compound & case & method & remark & surface preparation energy (distortion to the adsorption geometry) [eV] & E(adsorbate in adsorbed geometry) − E(relaxed free adsorbate) [eV] & E$_{int}$ between the deformed adsorbate and surface [eV] & E$_{ads}$,nl (nonlocal dispersion part of the adsorption energy) [eV] & ΔZPE of adsorption [eV] & highest normal-mode wavenumber of the adsorbate in the harmonic approximation [1/cm] \\
\hline
SiH$_3$Cl on amorphous SiO$_2$ with 4.1 OH/nm² & non-dissociative adsorption, θ = 0.69 nm⁻² & r²SCAN+rVV10 & one small patch, and a learned potential made the glass; the surface is metastable, as it has a lower form & 0.02 & 0.02 & -0.59 & -0.24 & 0.03 & 2281 \\